Simulation summary

Task: estimate the HSE06 hybrid DFT result for orthorhombic CaCdMg$_2$O$_4$ [Cmmm] (remark: doubtful: it includes the strain energy of another functional's geometry).
Answer: energy of mixing ΔE$_{mix}$ (reference states: Mg$_3$CdO$_4$ and Ca$_3$CdO$_4$, both in space group Cmmm) 113.9 meV/atom